| compound | symmetry | case | method | result |
|---|---|---|---|---|
| Ti3Co2Al | P4/mmm | (110) surface, 6.0 Å film | PBEsol | magnetic moment per atom 0.00 μB per atom |
| MgGeO3 | P21/m | sheet, 2 layers | rev-vdW-DF2 | energy of cleavage 0.38 J/m^2 |
| rhombohedral PdPt2Co5 | R3m, No. 160 | - | EAM (force field) | elastic stiffness constant C44 55.38 GPa; νH 0.358 |
| cubic InAgZr6 | Pm-3, No. 200 | Mg-on-In substitution, substitution level 1/4 | SCAN+rVV10 | electronic DOS in a window of about ±0.4 eV centered on the Fermi energy 0.959 states/eV per atom |